Computed values

* LiCaSb (P4/nmm), neutral Li vacancy, under +1% of biaxial strain in the (001) plane (on the ordered crystal's own axes), 24-atom cell, from the pure elements: DFT (PBEsol) E_form 1.57 eV
* HfTiGe2O8 (I-4m2): DFT (PBE) static dielectric constant κ 24.6
* AlPt2Mg3 (No. 227), neutral aluminum vacancy, 24-atom host supercell, chemical potentials taken from the elemental phases: DFT (PBE) (remark: doubtful: it includes the strain energy of another functional's geometry) E_form 2.35 eV
* 3R-MoSe2 (R3m), sheet, 4 layers: DFT-LDA electron effective mass 0.64 m_e